DFT results

| Crystal | Symmetry | Case | Method | Remark | Result |
|---|---|---|---|---|---|
| CaBiO3(010) slab | P2_1/c, No. 14 | thickness t = 12.0 Å | hybrid DFT (HSE06) | - | ionization energy 6.1 eV |
| In4SbSe3(100) slab | I4/mmm, No. 139 | thickness t = 14.7 Å | DFT (LDA) | - | density of states within about 0.2 eV of the Fermi level 0.369 states/eV per atom |
| LaAuAl2 | C2/m, No. 12 | - | DFT (r2SCAN) | - | density of states within about 0.4 eV of the Fermi level 0.495 states/eV per atom |
| MgRuO4 | P2_1/c, No. 14 | - | SevenNet-l3i5 (machine-learned potential) | without LO-TO splitting | highest zone-center phonon frequency 713 cm-1 |
| Ti4InSbN2 | P-6m2, No. 187 | neutral antisite indium on the antimony sublattice (In_Sb), 32 atoms per supercell | DFT (r2SCAN) | - | mean outward shift of the defect site's first shell of neighbours 0.018 Å; largest shift of a host atom 0.043 Å |
| cubic Laves phase YbFe2 | Fd-3m | neutral Yb vacancy, 24-atom cell, Yb-rich | MACE-MPA-0 (machine-learned potential) | - | formation energy 1.4 eV |
| SrYCr2O8 | I-4m2 | neutral O vacancy (site 1 of 2), 36-atom cell | DFT (r2SCAN) | - | density of states within about 0.4 eV of the Fermi level 0.351 states/eV per atom; spin polarisation near the Fermi level 96.89 %; net spin moment of the cell 5 μB; largest spin moment on one atom 2.199 μB |
| BaRh2Sb | R-3m, No. 166 | - | DFT (r2SCAN) | - | lattice constant a 4.521 Å; lattice constant c 16.77 Å; density 7.805 g/cm³; mean distance to the nearest neighbour 2.797 Å; shortest distance between two atoms 2.648 Å |